First-principles data

Fe2Pt5Ni3 (P4/mmm); PET-OMat-S (machine-learned potential); incompressibility 158 GPa
ordered Mg0.4Zn0.6S0.8Se0.2 (010) surface (Cm), 7.8-Å-thick slab; HISS+SOC; theoretical direct band gap 4.208 eV
L10 FeNi (P4/mmm); PBEsol; density of states within about 0.2 eV of the Fermi energy 0.631 states/eV per atom; ⟨vF⟩ 4.480 10⁵ m/s; spin polarization around the Fermi energy -34.36 %; maximum local spin moment 2.562 μB; vs measured: Fe0.5Ni0.5 (alloy, Fm-3m): ordered moment = 2.6 μB (for Fe, neutron diffraction and magnetometry)
PuIr2Si2 (100) surface (P4/nmm), 8.2-Å-thick slab; rVV10 (remark: not the ground state; doubtful: it includes the strain energy of another functional's geometry); surface formation energy 1.74 J/m²
Hf2Co6B (P4/mmm), neutral B vacancy defect (v_B), 36-atom cell, μi = μi(pure element); PBEsol; defect formation energy 1.43 eV
CrCoGe (Cmcm); r2SCAN; theoretical band gap Eg 0.00 eV
Ta3V2C5 (100) surface (C2/m), 4.4-Å-thick slab; HSE06; E_vac − EF 4.32 eV
SnTe3 (P4/mmm), In substituting for Sn, 1 in 8; HSE06 (remark: doubtful: it includes the strain energy of another functional's geometry); energy of substitution -0.12 eV